Calculated properties

Calculations on bis(ethylcyclopentadienyl)ruthenium adsorbed on a full inhibitor layer of dichlorodimethylsilane (bound by SiMe2Cl2 + H* → SiC2H6Cl* + HCl; 2.6 per nm²), less one molecule per cell, on amorphous Si3N4 with surface densities of 4.3 NH2 and 4.3 NH per nm² (1.16 nm² cell, gas at 10 Pa) with transition-state theory on ωB97M-V//r2SCAN+rVV10 (remark: not checked against measurements; one patch of a glass that a learned potential made; the slab has a lower form; with estimated vibrations) yield a log10(θ) at adsorption-desorption equilibrium for the intact molecule, 250 °C, reactions ignored of -4.8. Calculations on (cyclopentadienyl)tris(dimethylamido)hafnium adsorbed on a full inhibitor layer of benzaldehyde (bound by benzaldehyde → C7H5O* + ½ H2; 2.5 per nm²), less one molecule per cell, on bare Ru(0001) surface (1.57 nm² cell, gas at 10 Pa) with transition-state theory on optB88-vdW//r2SCAN+rVV10 (remark: not checked against measurements; with estimated vibrations) yield a log10(θ) at adsorption-desorption equilibrium for the intact molecule, 250 °C, reactions ignored of -3.8.